Calculated properties

## TaBO4 (I41/amd)
HSE06 results
calculated smallest direct band-gap energy Eg,dir: 5.30 eV
crystallographic density Dx: 8.05 g cm⁻³
observed: density 7.86 g/cm³ (behierite)

## orthorhombic Lu2Ni3B6 (#65)
r2SCAN results
net magnetization: 0.0 μ_B/atom

## monoclinic CaGeO2(OH)2 (#14)
PBE results
E_form: -1.7 eV/atom

## orthorhombic CeNiCu (#62)
r2SCAN results
crystallographic density Dx: 8.51 g cm⁻³
energy above the convex hull of competing phases: 58 meV per atom
cohesive energy Ec: 4.39 eV/atom
DOS at the Fermi level: 1.15 per eV per atom